Simulation summary

fragmentation of surface-bound SiCl2SiCl3 into SiCl3 and SiCl2 adsorbates on ZrSi2(021) (Si as the terminating layer, unit cell edges c < a < b) / rev-vdW-DF2 / Si-Si distance in the transition state (breaking bond): 2.64 Å / magnitude of the transition state's imaginary frequency (rigid slab): 54 cm-1 / net Bader charge on the adsorbate in the transition state: -0.70 e / zero-point correction to the forward barrier: -0.04 eV